First-principles data

Calculations on the gas-phase dissociation BMe(AsH3) → B(AsH3) + CH3 with r²SCAN-D4//ωB97X-D3(BJ) (remark: not checked against measurements; a ground state's spin is unsure) yield an energy required to break the bond at T = 0 K of 3.42 eV.
Calculations on an O atom (bonded to 2 Ga and 2 Zn; 3.37 Å from the defect) at interstitial H (charge -1; as a hydroxyl; nearest metals Ga at 2.2 Å, In at 2.5 Å, Zn at 2.6 Å, Ga at 2.7 Å and Ga at 2.8 Å) in non-crystalline InGaZnO<sub>4</sub> formed by cooling at 3 kelvin per picosecond with r2SCAN meta-GGA (remark: not checked against measurements; a learned potential made the glass; it may ionize in a larger cell; metals trap two of the electrons, and in HSE06 such forms are almost never as stable as charge +1; includes a lasting rearrangement of the glass; without the cell's charged background, about 0.2 eV higher per unit of positive charge; with the core hole its sign may differ) yield an initial-state O 1s core-level binding energy shift relative to the O average in the defect-free film of 0.72 eV and a defect-induced initial-state shift in the O 1s binding energy of the same atom of 0.00 eV.
With r²SCAN+rVV10, we obtain for a surface O atom (bonded to Al, and to Si of the adsorbate; accepting an H bond from O; level with the adsorbate-free surface's top heavy atom) beside the adsorbed product of the step O-H* + SiMe3(NMe2) → O-SiMe3* + HNMe2 on hydroxyl-covered α-Al<sub>2</sub>O<sub>3</sub>(1-102) bearing 4.1 bridging and 4.1 terminal OH per nm² (coverage 0.82 per nm²) (remark: the product may have lower forms) a bond length d(O-Al) of 1.78 Å, a d(O–Si_ads) of 1.63 Å and a H···acceptor distance of the hydrogen bond accepted from O of 1.70 Å.
With r²SCAN+rVV10//rev-vdW-DF2, we obtain for CH3CH(CH3)CH3 adsorbed on Al/Rh-terminated RhAl(110) (remark: the same calculation in rev-vdW-DF2 missed its lab check on binding energies) a G<sub>ads</sub> (harmonic), 10 Pa, 200 °C of 0.54 eV, a G<sub>ads</sub> (harmonic), 10 Pa, 300 °C of 0.76 eV and a G<sub>ads</sub> (harmonic), 10 Pa, 400 °C of 0.98 eV.
With B3LYP-D4/C-PCM with no outer waters, we obtain for aqueous [Si(C2H3O2)(OH)3] (tetrahedral, singlet, ligand bound by 1 carboxyl O; ligand, in any protonation state: acetate) a Si-O(carboxy) bond length of 1.681 Å, a shortest Si–O(hydroxo) bond distance of 1.618 Å and a longest Si–OH bond length of 1.626 Å.
With r²SCAN ΔSCF on r²SCAN+rVV10 geometries, we obtain for a C atom (in a molecule with no bond to the surface; bonded to 3 H and O) of intact adsorbed MeOH on amorphous SiO2 with 4.1 OH per nm² (coverage 0.69 per nm²) (remark: not checked against measurements; one small patch, and a learned potential made the glass; the surface is metastable, as it has a lower form) a C 1s binding energy shift relative to C bonded to 3 H and O in gas-phase methanol of -0.31 eV, an initial-state part of the C 1s shift (relative to C bonded to 3 H and O in gaseous MeOH) of 0.59 eV and a final-state (screening) part of the C 1s shift (relative to C bonded to 3 H and O in gaseous MeOH) of -0.90 eV.
Calculations on a (100) superlattice of rutile TiO2 and HfO2 (2 and 1 cation planes in turn, stress-free, space group Pnn2, the ideal rutile cell's axes, single domain at 0 K and fixed strain) with DFT (PBEsol) (remark: the same calculation in r2SCAN+rVV10 missed its lab check; the rutile cell can't hold a distortion that may lower it; the cell is polar, so this may be a frozen ferroelectric's response; undoped rutile TiO2 comes out much too soft) yield a mean static dielectric constant ε<sub>0</sub> of 52.5, an out-of-plane static dielectric constant of 50.8, a static relative permittivity along the a axis of 50.8, a static relative permittivity along the b axis of 56.6 and a static dielectric constant along c of 50.2.
With rev-vdW-DF2, we obtain for the reaction AlH2(EtCp)* → AlH2* + (EtCp)* on Al/Ir-terminated IrAl(110) (remark: this method puts whole depositions too far uphill; a bond is so stretched that an adsorbate may be little more than its pieces; a pose with a barely broken bond is lower) an energy change of the surface reaction, each species adsorbed on its own of -0.64 eV.